Calculated properties

## tetragonal SrMg₂PtIn [No. 107], In_Pt× defect, periodic cell with 25 atoms
optB86b-vdW results
N(E) within ~0.4 eV of EF: 0.533 states/eV per atom

## monoclinic Sr₂Pd₃ [No. 15], Ta_Sr defect, substituted fraction x = 1/12
optPBE-vdW results
remark: doubtful: it includes the strain energy of another functional's geometry
substitution energy: 3.1 eV

## TiAgAl3 [R3m], neutral Al vacancy (next to 3 Ag and 9 Al), 35-atom cell, from the pure elements
SOGGA11 results
remark: doubtful: it includes the strain energy of another functional's geometry
formation energy E_f: 0.5 eV

## Hf8Co4Cu3Rh [I4/mmm]
r²SCAN results
spin polarisation near the Fermi level: 19.12 %
maximum atom-resolved spin moment: 1.491 μB
mixing enthalpy with respect to P4/mmm Hf₂CoRh and P4/mmm Hf₂CoCu: -25.14 meV/atom